First-principles data

Q: What does r2SCAN meta-GGA give for ordered MgIn0.25Ga0.75 (P4/mmm, no. 123)?
A: The wavelength of the dip in R(λ) is 530 nm and the reflectance R(λ_dip) is 32 %.

Task: estimate the r2SCAN meta-GGA result for intermetallic LaSc2Zr (Pmmm, no. 47).
Answer: wavelength of the dip in R(λ) 450 nm and reflectance R(λ_dip) 55 %